Calculated properties

formula, case, theory, remark, Al 2p3/2 chemical shift referenced to the substrate's own Al 2p3/2 line [eV], initial-state contribution to the substrate-referenced aluminum 2p3/2 binding-energy shift [eV], Al 2p3/2 core-level shift from the substrate line (final-state part only) [eV]
amorphous Al2O3 surface with F at an areal density of 7.2 atoms/nm², "surface Al atom (bonded to F and 4 O, and to Br of the adsorbate; 1.8 Å below the adsorbate-free surface's top heavy atom) beside intact adsorbed HBr, areal coverage of 0.90 per square nanometer", r²SCAN ΔSCF on r²SCAN+rVV10 geometries, "its lab check passed, but had no case like this; one small patch, and a learned potential made the glass; the surface is metastable, as it has a lower form; a bond of the surface opens", 0.66, 0.63, 0.03